Computed values

Calculations on MoTaZrSi6 (No. 3) with GGA-PBEsol (remark: without LO-TO splitting) yield a highest-frequency Γ mode without LO–TO splitting of 412 cm^-1. Calculations on CaSnF6 (Fm-3m) (at 4 GPa) with GGA-PBEsol (remark: without LO-TO splitting) yield a highest-frequency Γ mode without LO–TO splitting of 659 cm^-1. Calculations on TlK2Cl3 (No. 71) (+1.5% (100) biaxial strain) with r²SCAN (remark: without LO-TO splitting) yield a highest-frequency Γ mode without LO–TO splitting of 145 cm^-1. Calculations on In5AgSe8 (No. 111) with r²SCAN (remark: without LO-TO splitting) yield a highest-frequency Γ mode without LO–TO splitting of 233 cm^-1. With r²SCAN, we obtain for LiCu3TiTe4 (P-43m) (+4.5% biaxial strain in the (111) plane, other dimensions held) (remark: without LO-TO splitting) a highest-frequency Γ mode without LO–TO splitting of 286 cm^-1. With MEAM (force field), we obtain for Pd5Ti3 (No. 123) (+3% (001) biaxial strain) (remark: without LO-TO splitting) a highest-frequency Γ mode without LO–TO splitting of 273 cm^-1. Calculations on Al2Li (No. 225) with HSE (remark: without LO-TO splitting) yield a highest-frequency Γ mode without LO–TO splitting of 476 cm^-1. With GGA-PBEsol, we obtain for YNiB2 (Amm2) (+0.75% uniaxial strain along [100]) (remark: without LO-TO splitting) a highest-frequency Γ mode without LO–TO splitting of 1009 cm^-1. Calculations on Hf2Nb2CN3 (Pmmm) with GGA-PBEsol (remark: without LO-TO splitting) yield a highest-frequency Γ mode without LO–TO splitting of 674 cm^-1. Calculations on InCuSSe (No. 24) with vdW-DF3-opt2 (remark: without LO-TO splitting) yield a highest-frequency Γ mode without LO–TO splitting of 291 cm^-1. With PET-OMat-S (machine-learned potential), we obtain for NbV4Ge4 (No. 87) (remark: without LO-TO splitting) a highest-frequency Γ mode without LO–TO splitting of 278 cm^-1. With r²SCAN, we obtain for SnGa2Te (No. 122) (remark: without LO-TO splitting) a highest-frequency Γ mode without LO–TO splitting of 242 cm^-1. Calculations on In5NAs3Sb (No. 160) (external pressure of 1 GPa) with SevenNet-0 (machine-learned potential) (remark: without LO-TO splitting) yield a highest-frequency Γ mode without LO–TO splitting of 486 cm^-1. Calculations on Cu2Ca2PAs (No. 187) with GGA-PBEsol (remark: without LO-TO splitting) yield a highest-frequency Γ mode without LO–TO splitting of 279 cm^-1. With PET-OMat-S (machine-learned potential), we obtain for Pt2Mn3 (No. 123) (+2% strain applied along the [100] axis) (remark: not the ground state; without LO-TO splitting) a highest-frequency Γ mode without LO–TO splitting of 253 cm^-1. Calculations on PbSi3CGe3 (No. 160) with GFN1-xTB (tight binding) (remark: without LO-TO splitting) yield a highest-frequency Γ mode without LO–TO splitting of 756 cm^-1. Calculations on GaAg3 (No. 221) (+0.8% (111) biaxial strain) with HSE (remark: without LO-TO splitting) yield a highest-frequency Γ mode without LO–TO splitting of 152 cm^-1. With GGA-PBEsol, we obtain for NbZr5N6 (No. 187) (remark: without LO-TO splitting) a highest-frequency Γ mode without LO–TO splitting of 652 cm^-1. Calculations on RuNaO3 (No. 167) with r²SCAN (remark: without LO-TO splitting) yield a highest-frequency Γ mode without LO–TO splitting of 801 cm^-1. Calculations on In2Cu3Ni (No. 164) (+2.4% biaxial (10-10) strain at constant perpendicular cell length) with MACE-MPA-0 (machine-learned potential) (remark: without LO-TO splitting) yield a highest-frequency Γ mode without LO–TO splitting of 169 cm^-1. With r²SCAN, we obtain for BeZn3Te4 (I-42m) (remark: without LO-TO splitting) a highest-frequency Γ mode without LO–TO splitting of 428 cm^-1. Calculations on Sn4Se5 (No. 87) with r²SCAN (remark: without LO-TO splitting) yield a highest-frequency Γ mode without LO–TO splitting of 144 cm^-1. With GGA-PBEsol, we obtain for In2AgAsS2 (No. 119) (external pressure of 4 GPa) (remark: without LO-TO splitting) a highest-frequency Γ mode without LO–TO splitting of 312 cm^-1. Calculations on Hf3B4 (No. 71) with GGA-PBEsol (remark: without LO-TO splitting) yield a highest-frequency Γ mode without LO–TO splitting of 742 cm^-1.